Calculated properties

Crystal	Symmetry	Method	Result
Zr$_{2}$TiRu$_{5}$B$_{2}$	#127	r²SCAN	N(E$_{F}$) 0.53 per eV per atom
CsSnBO3	P213	r2SCAN with spin–orbit coupling	spin-splitting energy ΔE (VB) 4 meV; spin splitting of the conduction band 0.00 meV
V$_{2}$Ga	#62	r²SCAN	saturation magnetization 0.034 T; Fermi-level spin polarization 18 %
BiTeO4	Cc	r2SCAN with spin–orbit coupling	spin-splitting energy ΔE (VB) 7 meV; VB spin-splitting coefficient α 0.21 eV Å; spin splitting of the conduction band 0.00 meV; conduction-band spin-splitting coefficient α 0.13 eV Å